First-principles data

formula & system & method & remark & shortest bond from adsorbate W to surface N [Å] & shortest hydrogen bond (N-H···Cl, from the surface's H to the acceptor) [Å] & largest change in W-Cl bond length on adsorption [Å] \\
\hline
WCl5 adsorbed on Si(100)-(2×1), with one NH2 and one H on each dimer, and every NH2 on the same side of the row & coverage 0.85 per nm², intact & r²SCAN+rVV10 & the gap nearly closes, so it's sensitive to the cell and method & 2.22 & 2.47 & 0.115 \\